Simulation summary

Compound	System	Method	Remark	Result
beryllium-doped Hf₀.₅Zr₀.₅O₂ in the polar Pca2_1 phase, Be on 3.12% of cation sites with compensating V_O on 1.56% of O sites	(001) growth plane, 0% biaxial strain, disorder represented by a single quasi-random Zr₁₆Hf₁₅BeO₆₃ supercell	r²SCAN+rVV10	-	cell volume per cation 33.56 Å³; average anion off-centring along the polar direction, relative to the fluorite sites 0.235 Å; mean of the two in-plane normal stresses (positive in tension) 0.0 GPa
amorphous oxide of In and Zn in the atomic ratio 2:1	O atom (of a hydroxyl; neighbours Zn at 1.98 Å (which has 4 O), Zn at 2.15 Å (5 O), In at 2.30 Å (5 O); H at 0.968 Å; 0.97 Å from the defect) at interstitial H (charge -1; as a hydroxyl; nearest metals Zn at 2.3 Å, Zn at 2.5 Å, In at 2.7 Å, In at 2.9 Å and In at 2.9 Å)	DFT (r2SCAN)	not checked against measurements; a learned potential made the glass; it may ionize in a larger cell; metals trap two of the electrons, and in HSE06 such forms are almost never as stable as charge +1; includes a lasting rearrangement of the glass; without the cell's charged background, about 0.2 eV higher per unit of positive charge; with the core hole its sign may differ	O 1s XPS binding energy shift (initial-state approximation) referenced to the mean of all O sites in the defect-free film 0.42 eV; initial-state O 1s core-level binding energy shift relative to the same atom in the defect-free structure 0.77 eV
gas-phase DEA reaction WBr₆ + e⁻ → WBr₅ + Br⁻	-	PBE0-D3(BJ)//ωB97X-D3(BJ)	not checked against measurements	thermodynamic energy threshold E_thr at 0 K -1.81 eV
1-methoxy-2-methyl-2-propanol adsorbed on α-cristobalite SiO2(101) with 4.9 single silanols per nm²	0.61 intact molecules per nm²	RPBE-D3//r²SCAN+rVV10	the same calculation in r2SCAN+rVV10 missed its lab check	E_ad (negative values indicate attraction to the surface) -0.92 eV
gaseous Ir(PF3)	name: (trifluorophosphine)iridium	ωB97M-V//ωB97X-D3(BJ)	-	ΔE for cation relaxation from the neutral equilibrium structure -0.30 eV
pristine (010) facet of Pnma NiSi (smallest lattice constant b)	surface Ni atom (bonded to H and 5 Si, and to Ge of the adsorbate; 0.2 Å above the adsorbate-free surface's top heavy atom) beside reacted GeH4 (split into GeH3 (on Ni and Si) and H (on Si)), surface coverage 0.89 nm⁻²	RPBE ΔSCF on r²SCAN+rVV10 geometries	its lab check passed, but had no case like this; the thin slab distorts; the surface is metastable, as it has a lower form; its calibration, in a metal, may not carry over; other products may be lower	Ni 2p3/2 core-level binding energy (CLBE, Fermi-level reference, aligned to one measured peak) 853.09 eV
the gas-phase ion-pair formation e⁻ + NClBr2 → NBr2⁺ + Cl⁻ + e⁻	-	CCSD(T)//ωB97X-D3(BJ)	not checked against measurements	thermodynamic energy threshold E_thr at 0 K 7.58 eV
vacuum-separated ZrO₂ (110) slab containing 6 cation planes and constructed from the tetragonal structure (space group P42/nmc)	lattice allowed to relax in the film plane, areas evaluated as cut, nothing adsorbed, axes of the 3.6 × 3.6 × 5.2 Å cell	r²SCAN+rVV10	not checked against measurements	lower principal in-plane strain from the bulk's lattice (positive if tensile) -2.32 %; higher principal in-plane strain from the bulk's lattice (positive if tensile) -0.79 %; energy gained by relaxing the in-plane lattice 25.5 meV per cation